* hydroxylated alpha-Al2O3 (0001) carrying 15.3 × 10¹⁴ bridging OH/cm², band of the Al-O stretch of OH bonded to two Al (mixed with the motion of the slab's own bonds; one mode per cell) at the reacting site before the step O-HfCl3* + H2O → O-HfCl2(OH)* + HCl (earlier: HfCl4 binds at O-H and loses Cl as HCl), 1.4 nm² supercell: PBEsol (remark: not checked against measurements; less sure, as it couples to atoms that were held; rough, from few k-points) IR band intensity per simulation cell (sum over both field directions parallel to the surface) 270 km/mol
* pristine TiN (100) facet, N atom (bonded to 2 C and Zr, and to Ti of the surface; N-C 1.46 to 1.47 Å, N-Zr 2.33 Å, N-surface Ti 2.26 Å; one of 2 alike) of intact adsorbed ZrCp(NMe2)3, θ = 0.86 nm⁻²: r2SCAN on r2SCAN+rVV10 geometries ground-state QTAIM charge of N -1.29 e
* amorphous oxide with a metal composition of In:Ga:Zn = 3:2:1, Ga atom (bonded to 4 O; 2.61 Å from the defect) at an O vacancy (charge 0; the missing O was bonded to 2 In and 1 Ga; nearest metals In at 1.8 Å, In at 2.3 Å, Ga at 2.6 Å, Ga at 3.0 Å and Ga at 3.3 Å): r2SCAN (remark: not checked against measurements; a learned potential made the glass; it may ionize in a larger cell; with the core hole its sign may differ) initial-state Ga 1s core-level shift (CLS) from the mean Ga binding energy in the defect-free film 0.28 eV, initial-state Ga 1s core-level shift (CLS) from the same atom's binding energy in the pristine structure 0.38 eV
* LaPdSb2 [P4/nmm], r2SCAN structure: r2SCAN (remark: without dispersion, so weakly bound layers or chains may lie too far apart) Fermi velocity averaged over the Fermi surface 5.19 ×10⁵ m/s
* LaAlO3 with the perovskite structure, film with -3% equibiaxial strain in the (001) plane, I4/mcm symmetry, axes apc ≤ bpc, monodomain, cell fully clamped, 0 K: r2SCAN+rVV10 with PBEsol's Born charges and ε∞ (remark: not checked against measurements) mean static relative permittivity 23.1, zero-frequency dielectric constant for E ⊥ film plane 30.2, static dielectric constant ε0 in the a direction 19.6, εb(0) 19.6, static permittivity parallel to the c axis 30.2
* (001)-(2×1) surface of Ge, clean away from the reaction site, reaction H* + H* → H2(g) (recombinative desorption) at neighbouring atoms of two dimers in one row (Ge-H and Si-H), surface cell area 2.56 nm²: rev-vdW-DF2//r2SCAN+rVV10 (remark: r2SCAN+rVV10 missed its lab check on barriers) E_act 1.53 eV, reverse barrier height with respect to the products in their adsorbed state 0.43 eV
* an extra Pt atom in amorphous WN, relaxed from the largest voids, mean over sites: RPBE on r2SCAN geometries (remark: the same calculation in r2SCAN missed its lab check; a learned potential made the glass; some hops don't start from their lowest state; the glass settled further at some sites; other atoms move most in some hops; single hops understate the barrier to diffusion) lowest single-hop migration barrier 1.61 eV, solution energy at the transition state of the lowest-barrier hop (bulk Pt reference) 2.53 eV
* PdSbTe [P213], r2SCAN structure: HSE06 ρ₀λ product (constant mean free path approximation) 20.6 ×10⁻¹⁶ Ω m²
* P21/c monoclinic phase of ZrO2 with Sr dopants at 3.12% of cation sites and charge-neutralizing O vacancies at 1.56% of sites, Zr31SrO63 SQS supercell, one configuration, matched to the polar phase's (001) plane at -2% biaxial strain, own lowest-energy orientation: r2SCAN (remark: not checked against measurements) energy relative to the polar orthorhombic Pca2_1 film -27.1 meV per formula unit
* gas-phase reaction Ag(thd) → Ag + thd, thd: 2,2,6,6-tetramethyl-3,5-heptanedionato: PBE0-D3(BJ) (remark: not checked against measurements) bond dissociation enthalpy, ΔH_298 223.9 kJ mol⁻¹, entropy of reaction at 298 K and 1 bar 157 J/(mol K)
* the gas-phase dissociative ionization e⁻ + Hf(NH3) → Hf + NH3⁺ + 2 e⁻: PBE0-D3(BJ)//ωB97X-D3(BJ) (remark: not checked against measurements; an atom's spin-orbit lowering may be too small) thermochemical reaction threshold ΔE(0 K) 10.68 eV
* B-substituted wurtzite Al0.67Sc0.33N (16.7% cation-site substitution), (0001) film, in-plane biaxial strain +2%, a single quasi-random Al24Sc16B8N48 configuration: r2SCAN (remark: the same calculation in HSE06 missed its lab check) computed band-gap energy (counting any defect levels) 2.33 eV